Computed values

Task: estimate the r2SCAN+U result for rhombohedral Sr<sub>4</sub>Ca<sub>3</sub>MnO<sub>8</sub> [R-3m, #166].
Answer: rms displacement at 298 K (Sr, c) 0.080 Å, rms displacement at 298 K (Sr, perpendicular to c) 0.075 Å, rms displacement at 298 K (Ca, c) 0.072 Å, rms displacement at 298 K (Ca, perpendicular to c) 0.081 Å, rms displacement at 298 K (Mn, c) 0.123 Å and rms displacement at 298 K (Mn, perpendicular to c) 0.177 Å

Q: What does HSE06 hybrid DFT give for electrons in Ge3Si2O(PO4)6 [P-31c]?
A: The highest power factor over relaxation time (300 K) is 3.3 ×10¹⁰ W/(m K² s), the highest power factor over relaxation time (600 K) is 9.0 ×10¹⁰ W/(m K² s) and the highest power factor over relaxation time (900 K) is 14 ×10¹⁰ W/(m K² s).

Task: estimate the r2SCAN meta-GGA result for orthorhombic GaAlO<sub>3</sub> [Pna2<sub>1</sub>, #33].
Answer: switching barrier upper bound 196 meV/atom, polar well depth upper bound 90.7 meV/atom, ideal switching field upper bound 424 MV/cm and non-polar reference's energy above the crystal 179 meV/atom

Q: What does r2SCAN with spin–orbit coupling give for Ag2ZnSnTe2S2 [Fmm2] (remark: The undoped crystal's own electrons and holes change the coefficient by 10 μV/K or more up to 10²⁰ per cm³ at 300 K, up to 10²⁰ at 600 K and up to 10²⁰ at 900 K, and the second set's often at heavier doping and lower temperature too. Those values hang on the overlap, and on giving electrons and holes the same relaxation time. r2SCAN can close a real gap. HSE06 gives these bands a gap of 0.24 eV)?
A: The undoped Seebeck coefficient with scattering by density of states (300 K) is -58 μV/K, the undoped Seebeck coefficient with scattering by density of states (600 K) is -30 μV/K and the undoped Seebeck coefficient with scattering by density of states (900 K) is -25 μV/K.